Computed values

Calculations on interstitial C at the coincidence interface of Si-terminated CoSi2(111) with bcc Ta(110) (most stable interstitial site, one solute atom per 1.22 nm², matched at 5:8 surface cells, rotated by 24.7°, Ta strained by 0.5% and -1.5%) with DFT (r2SCAN) (remark: not checked against measurements; an idealized interface, with no sites tried inside the Ta; it's nearly two separate defects in one place) yield a segregation energy from its most stable form, which pushes one Co off its site into an interstice, in bulk CoSi2 (negative if bound) of -3.02 eV.